Computed values

Formula & Symmetry & Case & Functional & Remark & Result & experiment \\
\hline
AlRu$_{4}$Ta$_{3}$ & P4/mmm & point defect Si$_\text{Al}$, 1 in 4 & PBEsol & - & density of states within about 0.4 eV of the Fermi level 0.615 states/eV per atom & - \\
Co3Pd & P4/mmm & neutral Co vacancy (next to 8 Co and 4 Pd), 32-atom cell & HISS & doubtful: the cells may be in different spin or electronic states, so their differences needn't come from the stated change & net spin moment of the cell 48.27 μB; largest spin moment on one atom 2.317 μB & - \\
S$_{3}$SnSr$_{2}$ & C2/c & (001) facet, 4.0 Å film & r2SCAN & - & surface energy 0.6 J/m² & - \\
rock-salt AgCl & Fm-3m & (001) surface, 13.6 Å film & PBEsol & - & ionization potential 5.3 eV & AgCl (Fm-3m): ionisation energy = 6 eV (photoemission threshold) \\
Co$_{3}$Ni$_{3}$Pt & P6$_{3}$/m & (0001) facet, 4.1 Å film & PBEsol & - & net magnetic moment 1.2 μB per atom & - \\
Mo$_{3}$Ta$_{4}$ & R3m & - & PBEsol & - & formation energy -0.1 eV per atom & - \\
Cs2HfF4Cl2 & C2/m & - & GW (G₀W₀@r²SCAN) & - & computed widest gap near the Fermi level 8.846 eV; computed gap between filled and empty levels 8.846 eV & - \\
ZrTaC2 & P3m1 & neutral Zr vacancy (site 2 of 3), 36-atom cell, from the pure elements & BEEF-vdW & doubtful: it includes the strain energy of another functional's geometry & formation energy 7.3 eV & - \\
La3Pt2 & R-3 & neutral La vacancy (5-fold site), 30-atom cell & r²SCAN+SOC & doubtful: a label or description may not fit the structure that was computed & density of states within about 0.4 eV of the Fermi level 0.847 states/eV per atom & - \\
DyInPd$_{2}$ & Fm$\bar{3}$m & (110) facet, 4.7 Å film & PBEsol+SOC & - & work function 3.3 eV & - \\
Hf$_{2}$In$_{5}$ & - & film, in (100) orientation,, about 10 Å thick, with Tl for the outermost In & r2SCAN & - & work function 3.8 eV & - \\
MgRh$_{4}$Zr$_{3}$ & R$\bar{3}$m & (11$\bar{2}$0) facet, 9.1 Å film & HSE06 & - & computed band gap 0.0 eV & - \\
Co$_{3}$InN & Pm$\bar{3}$m & point defect Cd$_\text{In}$, 1 in 7 & PBEsol+DMFT & - & largest lasting moment of a d shell in the paramagnet 0.602 μB; largest instantaneous moment of a d shell 1.505 μB & - \\
Ni$_{2}$RuSi$_{4}$W$_{2}$ & P3m1 & (11$\bar{2}$0) facet, 3.9 Å film & HSE06 & doubtful: it includes the strain energy of another functional's geometry & surface energy 1.9 J/m² & - \\
elpasolite Cl$_{6}$Cs$_{2}$NaSb & - & neutral point defect V$_\text{Cl}$, 40-atom cell & r2SCAN & - & net spin moment of the cell 1 μB; largest spin moment on one atom 0.385 μB & - \\
Se$_{4}$V$_{5}$ & I4/m & (101) facet, 12.3 Å film & r2SCAN & doubtful: the cells may differ in a second way, such as a distortion that only some of them made, so their differences needn't come from the stated change & surface energy 1.2 J/m² & - \\